## clean θ-TaN(0001) slab terminated in Ta, ordered monolayer of the amine C10H6F17N (R-NH2 → RNH2*, R = 1H,1H,2H,2H-perfluorodecyl), 3.36 molecules per nm², 1 per cell
rev-vdW-DF2 results
remark: not checked against measurements; the uncoated surface has a lower, rebuilt form
energy of reaction per attached molecule starting from the unfunctionalised substrate and the gas (negative if downhill): -1.93 eV
reaction energy per unit area relative to the uncoated surface and gas-phase molecules (negative = favorable): -6.5 eV/nm²

## amorphous Ga-Zn oxide (Ga:Zn = 5:1), O atom (neighbours Zn at 1.89 Å (which has 3 O), Ga at 1.91 Å (5 O), Ga at 1.94 Å (6 O)), defect-free, quenched sample 6
r²SCAN results
remark: not checked against measurements; a learned potential made the glass
O 1s BE shift (initial state only) vs. mean O BE of the defect-free film: -1.05 eV

## Cu(111): cyclo[C(CF3)CHC(CF3)OSiHO]* → cyclo[C(CF3)CHC(CF3)OSiO]* + H*
optB88-vdW//rev-vdW-DF2 results
remark: the same calculation in rev-vdW-DF2 missed its lab check
transition-state energy relative to the adsorbed reactant: 0.63 eV

## amorphous HfO2 on amorphous InGaZnO4, O atom (bonded to 3 Hf at 2.10 to 2.13 Å; 4.4 Å from the defect's centre; 4.4 Å into the amorphous HfO2 from the interface) at interstitial O (charge -2; 5.8 Å into the amorphous HfO2 from the interface) in a stack
r2SCAN ΔSCF on HSE06 geometries results
remark: atoms' shifts narrowly missed their lab check; one small model of the interface; includes a wider rearrangement of the stack; atoms move off their sites
O 1s BE shift (reference: mean peak position inside the amorphous HfO2, defect absent): 0.15 eV

## S substituting for Si at the (211) twin boundary in C11b MoSi2, substituting on the most open Si site, one solute atom per 0.85 nm²
r²SCAN results
remark: not checked against measurements
segregation energy E_seg (zero: solute substituting in bulk MoSi2, negative: bound): -0.74 eV

## amorphous In-Ga-Zn oxide (In:Ga:Zn = 10:1:1), O atom (bonded to 3 In at 2.06 to 2.11 Å), defect-free, quenched sample 7
r2SCAN with semicore states results
remark: such values missed their lab check; a learned potential made the glass
NQCC C_Q for ¹⁷O: 3.40 MHz

## wurtzite Al0.67Sc0.33N(0001) film sandwiched between two Al(111) electrodes under short-circuit boundary conditions, 8 cation planes thick, ordered alloy with zigzag chains of the rarer cation, fcc Al strained to fit the film, abrupt single-domain model, polarized from bottom to top, with one N vacancy in the outermost layer at the top interface, one per 55 Å², neutral cell
LDA on r2SCAN+rVV10 geometries results
remark: not checked against measurements; an electrode reconstructed
energy of vacancy formation (uncorrected, N2 reservoir at 0 K): 3.99 eV

## hexagonal germanium dioxide, v_O–H_i pair, charge -1, C2 symmetry, local vibrational mode: the 2nd highest of 4, a bend or wag of H across its bond to O
HSE06 at r2SCAN's lattice results
remark: the structure may be metastable in r2SCAN
vibrational frequency in the harmonic approximation: 1096 1/cm